Simulation summary

| Formula | Symmetry | Case | Theory | Remark | Result |
|---|---|---|---|---|---|
| 4H-silicon carbide | - | C self-interstitial, 4H polytype, charge 0, spin 1, about Cs symmetry, nucleus: Si with 4 C at 1.78 to 1.88 Å, 2.56 Å from the atom with the most spin | r2SCAN on HSE06 geometries | - | net spin on the atom (in its Voronoi cell) 0.073 electrons |
| diamond cubic Si | Fd-3m | interstitial W, charge +1, spin 1/2, about C3v symmetry, nucleus: W with 10 Si at 2.43 to 2.79 Å, part of the defect and with the most spin | r2SCAN on HSE06 geometries | sensitive to the k-mesh | net spin on the atom (in its Voronoi cell) 0.290 electrons |
| monoclinic hafnium dioxide | No. 14 | Na on the Hf site, charge -2, spin 1/2, about C1 symmetry, nucleus: Hf with 7 O at 2.05 to 2.23 Å, 3.16 Å from the atom with the most spin | DD-PBE0 on HSE06 geometries | this charge is never the stable one | net spin on the atom (in its Voronoi cell) -0.003 electrons |
| beta-silicon nitride | - | As on the Si site, charge -2, spin 1/2, about C1 symmetry, nucleus: Si with 4 N at 1.70 to 1.76 Å, 2.91 Å from the atom with the most spin | DFT-HSE06 | this charge is never the stable one | net spin on the atom (in its Voronoi cell) 0.013 electrons; net s spin on the atom (in its PAW sphere) 0.002 electrons; net p spin on the atom (in its PAW sphere) 0.003 electrons; net d spin on the atom (in its PAW sphere) 0.003 electrons |